Calculated properties

Formula & Symmetry & Case & Functional & Remark & Result \\
\hline
NaV6O15 & P-1 & - & DFT-r2SCAN & - & bulk modulus 80 GPa \\
Er$_{2}$CoSbI$_{2}$ & P3m1 & (10-14) face, no spin & r2SCAN+rVV10 & perhaps lowered by a distortion & surface energy 0.6 J/m² \\
LiAlSi$_{2}$N$_{4}$ & I-4 & - & DFT-r2SCAN & - & shear modulus 134 GPa; Young's modulus 329 GPa \\
Ba3W2O9 & R-3c & - & DFT-r2SCAN & - & shear modulus 26 GPa; Young's modulus 69 GPa \\
Nb$_{4}$C$_{3}$Sb$_{2}$ & R-3m & (0001) face & r2SCAN+rVV10 & - & surface energy 0.2 J/m² \\
MnFeAs & P-62m & - & DFT-r2SCAN & - & net magnetic moment 0.0 μB per atom \\
ScAl$_{4}$P$_{5}$ & Cmc2$_{1}$ & - & DFT-HSE06 & - & calculated band gap 2.4 eV \\
Mg$_{3}$RuGa$_{2}$ & Immm & (001) face & RPBE & - & adsorption energy of Cl by RPBE -1.42 eV \\
AgCdGaTe$_{3}$ & Cm & (51-2) face & DFT-r2SCAN & - & surface energy 0.3 J/m² \\
BiTh$_{2}$O$_{2}$ & I4/mmm & - & DFT-r2SCAN & - & volume 21 Å³ per atom \\
Tl5Te3 & I4/mcm & - & r2SCAN+rVV10 & - & bulk modulus 32 GPa \\
VTc$_{2}$As & Fm-3m & (210) face & r2SCAN+rVV10 & - & surface energy 2.6 J/m² \\
Ti$_{2}$AuB & Cmcm & (010) face & DFT-r2SCAN & on (010), next to Au & barrier to splitting gaseous H2O in r2SCAN 0.94 eV; barrier to splitting adsorbed H2O in r2SCAN 1.22 eV; transition-state energy for splitting H2O in r2SCAN 0.94 eV; energy of H2O's fragments side by side in r2SCAN 0.39 eV \\
HgRh2S4 & Fd-3m & - & G0W0@r2SCAN (with r2SCAN's spin-orbit coupling added) & - & calculated least direct gap by G0W0 with spin-orbit coupling 1.35 eV; calculated excess of the least direct gap over the band gap by G0W0 with spin-orbit coupling 0.04 eV \\
NiAu26HgTl14As4P24 & Pm & (001) surface, slab: large & DFT-r2SCAN & - & adsorption energy of H by r2SCAN 0.03 eV; adsorption energy of CO by r2SCAN -1.23 eV; adsorption energy of H less that of CO by r2SCAN 1.26 eV \\
Li$_{2}$U$_{3}$V$_{2}$O$_{15}$ & I4$_{1}$/amd & - & r2SCAN (on a learned potential's structures, which DFT didn't relax again where its forces were small, with any size correction from that potential's own relaxations) & here with no correction for the supercell's size & migration barrier for interstitial H in all three directions 1.24 eV \\